rhombohedral Tl2BaCr2O8 [No. 166]; DFT (r2SCAN); mean atomic volume 16.4 Å³ per atom
tetragonal Rb4PuF10 [No. 83]; DFT (r2SCAN); mean atomic volume 19.6 Å³ per atom
hexagonal HfAgGa [No. 187]; DFT (r2SCAN); mean atomic volume 17.8 Å³ per atom
cubic PdSnBi [No. 216]; r2SCAN+rVV10; mean atomic volume 24.3 Å³ per atom
hexagonal Mn2SbAs [No. 187]; DFT (r2SCAN); mean atomic volume 19.6 Å³ per atom
Ti5Ge2Si2 [Cmce]; DFT (r2SCAN); mean atomic volume 15.8 Å³ per atom
Ag3InBr2F6 [C2/m]; DFT (r2SCAN); mean atomic volume 17.8 Å³ per atom
orthorhombic Cs2RbCo2F7 [No. 44]; r2SCAN+U; mean atomic volume 16.8 Å³ per atom
hexagonal BaMg3Ag [No. 194]; DFT (r2SCAN); mean atomic volume 28.3 Å³ per atom
orthorhombic RaInP [No. 62]; r2SCAN+rVV10; mean atomic volume 31.7 Å³ per atom
orthorhombic CaLa3Ir2 [No. 72]; DFT (r2SCAN); mean atomic volume 30.0 Å³ per atom
tetragonal Pd2AuBi2 [No. 127]; DFT (r2SCAN); mean atomic volume 21.0 Å³ per atom
Pt4Cu7 [P1]; DFT (r2SCAN); mean atomic volume 13.0 Å³ per atom
Ni3IrPt4 [I4/mmm]; DFT (r2SCAN); mean atomic volume 13.5 Å³ per atom
TlCrGe2Br8 [P-3]; r2SCAN+U+rVV10; mean atomic volume 29.1 Å³ per atom
ScCuGa [P-62m]; DFT (r2SCAN); mean atomic volume 16.1 Å³ per atom
tetragonal Cu3Au12Al [No. 123]; DFT (r2SCAN); mean atomic volume 16.3 Å³ per atom
monoclinic K3SnAs3 [No. 8]; r2SCAN+rVV10; mean atomic volume 30.9 Å³ per atom
CsNa4Cu3F12 [Im-3]; DFT (r2SCAN); mean atomic volume 13.5 Å³ per atom
cubic Y3Ga5S12 [No. 230]; DFT (r2SCAN); mean atomic volume 21.0 Å³ per atom
monoclinic K3ScIn2O6 [No. 12]; DFT (r2SCAN); mean atomic volume 14.2 Å³ per atom
rhombohedral NiBrF2 [No. 166]; r2SCAN+U+rVV10; mean atomic volume 17.3 Å³ per atom
CsNa2CeI6 [R3]; r2SCAN+U; mean atomic volume 45.5 Å³ per atom
cubic Cu8TeS5 [No. 216]; DFT (r2SCAN); mean atomic volume 17.2 Å³ per atom